Computed values

GGA-PBEsol gives rubidium cadmium indium bromide (RbCdInBr6) in P312, trigonal (remark: without LO-TO splitting) a maximum zone-center phonon frequency (no LO-TO splitting) of 185 cm-1.